First-principles data

According to PBE, TaVS5 in C2/m has an average first-shell bond length around the S site of 2.405 Å.
At the r2SCAN level, TaNbS5 in Pm shows an average first-shell bond length around the S site of 2.410 Å.
According to PBEsol, AlGaS3 in C2/m has an average first-shell bond length around the S site of 2.381 Å.
At the PBEsol level, In<sub>2</sub>GaAlS<sub>6</sub> in #8 shows an average first-shell bond length around the S site of 2.441 Å.
At the PBE+D3(BJ) level, BiSbS<sub>3</sub> in #11 shows an average first-shell bond length around the S site of 2.816 Å.